Simulation summary

At the r²SCAN level, fcc Ag symmetric tilt Σ5 (310)/[001] GB with Te solute (one solute atom per 1.07 nm²) (remark: not checked against measurements) shows a free-surface segregation energy from a substitutional site in bulk Ag (negative if bound) (solute at its most stable site on either fracture surface) of -1.84 eV.